Computed values

1. CsNa2LaI6 (R3): PET-OMat-S (machine-learned potential) polycrystalline shear modulus in the Voigt-Reuss-Hill approximation 3.56 GPa, Young's modulus (Voigt–Reuss–Hill average) 9.49 GPa, elastic stiffness c11 14.57 GPa, elastic stiffness c12 7.71 GPa, elastic stiffness c13 6.43 GPa, elastic stiffness c33 14.62 GPa